Computed values

Formula	Space group	Case	Method	Remark	Lowest zone-centre optic mode frequency (negative when imaginary) [cm^-1]
indium mononitride	-	+4.5% [1-100]/[0001] shear strain	vdW-DF3-opt1	-	82.48
ilmenite NiTiO3	R-3	-1% uniaxial strain along [0001]	rigid-ion Morse (force field)	not the ground state	166.9